Calculated properties

Pd(001)/P4mm-KNbO3(001)/Pd(001) junction in short circuit, 16 cation planes thick, ending in NbO2 below and KO above, fcc Pd strained to fit the film, abrupt single-domain model, polarized toward the top interface, planes counted from the interface that the polarization points away from; r2SCAN+rVV10 (remark: not checked against measurements); DOS at the Fermi level in cation layer 7: 2.9e-05 per eV per cation; DOS at the Fermi level in cation layer 8: 2.8e-07 per eV per cation; DOS at the Fermi level in cation layer 9: 1.5e-05 per eV per cation; DOS at the Fermi level in cation layer 10: 1.9e-07 per eV per cation; DOS at the Fermi level in cation layer 11: 0.00015 per eV per cation; DOS at the Fermi level in cation layer 12: 2.2e-06 per eV per cation
dehydrated amorphous SiO2 surface exposing strained silicon atoms and bearing 1.4 free OH groups per square nanometer, F atom (bonded to Si of the surface) of reacted XeF2 (split into FXe (on O) and F (on Si)), surface coverage 0.69 nm⁻²; r2SCAN ΔSCF on r2SCAN+rVV10 geometries (remark: not checked against measurements; one small patch, and a learned potential made the glass; the surface is metastable, as it has a lower form; other products may be lower); F 1s binding energy minus that of F bonded to Xe in gaseous XeF2: 1.45 eV; initial-state component of the F 1s binding energy shift with respect to F bound to Xe in gaseous XeF2: 0.81 eV; final-state term of ΔBE(F 1s) vs. gas-phase XeF2 (reference F bonded to Xe): 0.64 eV
one gallium atom on an unsupported GaS monolayer with one sulfur vacancy on the upper side; rev-vdW-DF2 on r2SCAN+rVV10 geometries (remark: not checked against measurements); energy barrier for penetration through the sheet from above, measured from the landing site: 2.40 eV; energy barrier for penetration through the sheet from below, measured from the landing site: 2.29 eV; ΔE‡ for passage through the sheet from the most stable site: 2.09 eV
Nb(110) with a terrace Cl density of 3.3 per nm², etch step *NbOCl2 + *Cl → NbOCl3(g) (the Nb is an adatom, and takes Cl from the terrace), 1.23 nm^2 surface supercell; r2SCAN+rVV10 (remark: the saddle may be that of another motion); Bader charge on the reacting Cl atom in the transition state: -0.71 e